Simulation summary

Task: estimate the harmonic transition-state theory on r2SCAN+rVV10//rev-vdW-DF2 result for the reaction Rh(cod)(Cp)* → Rh(Cp)* + cod* on Rh(211) precovered with 7.9 O per nm² (1.78 nm² cell, cod: 1,5-cyclooctadiene) (remark: the same calculation in rev-vdW-DF2 missed its lab check on clean surfaces' barriers; the surface itself rearranges; the layer rearranges into a higher form than its reference, and a lower one may exist; an adsorbate's ring lies on the surface, and has nearly left its metal; DFT didn't follow the whole path; the slab's lower magnetic state isn't used; may be too fast, as any rise to the separated fragments isn't counted).
Answer: log10 of the forward rate constant in s⁻¹ (200 °C) -0.8, log10 of the forward rate constant in s⁻¹ (300 °C) 2.1 and log10 of the forward rate constant in s⁻¹ (400 °C) 4.2